Calculated properties

We ran HSE06 on monoclinic Fe2Ga9 (P21/c) and found that its theoretical band gap is 0.00 eV. We ran r2SCAN on Pd6CuAl2 (P42/mnm) and found that its mean Bader basin volume (Pd) is 17.3 Å³, its mean Bader basin volume (Cu) is 10.5 Å³ and its mean Bader basin volume (Al) is 6.5 Å³.